[DFT-r2SCAN] ZnGaAlS3O (P1): volume = 18.7 Å³/atom
[DFT-HSE06] Cd2MgO3 (P-3m1): computed smallest direct gap = 2.063 eV
[DFT-PBEsol] antiperovskite tetramanganese nitride (Pm-3m), under 3 GPa pressure: lowest optical phonon at the zone centre (negative if imaginary) = 130.5 cm⁻¹
[DFT (LDA)] ZnAu2CaSr (Imm2), [001] axis strained uniaxially by +2%: density of states within about 0.2 eV of the Fermi level = 0.454 states/eV per atom